rhombohedral germanium(II) telluride, Re at the Ge position (ReGe)
functional: r2SCAN+rVV10
nearest-neighbour distance dNN of Re (neighbour: Te), charge +2: 2.73 Å
Re displacement from the ideal lattice site, charge state +2: 0.33 Å
nearest-neighbour distance dNN of Re (neighbour: Te), charge +1: 2.71 Å
Re displacement from the ideal lattice site, charge state +1: 0.26 Å
nearest-neighbour distance dNN of Re (neighbour: Te), charge 0: 2.65 Å
Re displacement from the ideal lattice site, charge state 0: 0.22 Å

ZnTe (zinc telluride) (F-43m), Re at the Zn position (ReZn)
functional: DD-RSH-CAM
nearest-neighbour distance dNN of Re (neighbour: Te), charge -1: 2.66 Å
Re displacement from the ideal lattice site, charge state -1: 0.06 Å
nearest-neighbour distance dNN of Re (neighbour: Zn), charge -2: 2.51 Å
Re displacement from the ideal lattice site, charge state -2: 0.39 Å